DFT results

## ilmenite-type NaBiO3
r2SCAN meta-GGA results
remark: without LO-TO splitting
top zone-centre optical mode: 567 cm-1

## SnGeTe2 (No. 8)
r2SCAN+rVV10 results
remark: without LO-TO splitting
top zone-centre optical mode: 156 cm-1

## ICl3 (No. 2)
r2SCAN+D4 results
remark: without LO-TO splitting
top zone-centre optical mode: 331 cm-1

## SiB2O5 (No. 5)
r2SCAN+rVV10 results
remark: without LO-TO splitting
top zone-centre optical mode: 1430 cm-1

## alpha-B2O3
HSE06 hybrid DFT results
remark: without LO-TO splitting
top zone-centre optical mode: 1511 cm-1

## ZnSb2 (No. 33)
r2SCAN+rVV10 results
remark: without LO-TO splitting
top zone-centre optical mode: 216 cm-1

## ZnSb2O3Cl2 (No. 155)
r2SCAN+D4 results
remark: without LO-TO splitting
top zone-centre optical mode: 710 cm-1

## LiBO2 (I-42d)
r2SCAN meta-GGA results
remark: without LO-TO splitting
top zone-centre optical mode: 969 cm-1

## Ca2CdAs2 (No. 36)
r2SCAN meta-GGA results
remark: without LO-TO splitting
top zone-centre optical mode: 242 cm-1

## LuSBr (No. 59)
r2SCAN+rVV10 results
remark: without LO-TO splitting
top zone-centre optical mode: 328 cm-1

## Lu2(BO3)F3 (No. 155)
HSE06 hybrid DFT results
remark: without LO-TO splitting
top zone-centre optical mode: 1244 cm-1

## low-temperature orthorhombic NaCN (No. 59)
HSE06 hybrid DFT results
remark: without LO-TO splitting
top zone-centre optical mode: 2193 cm-1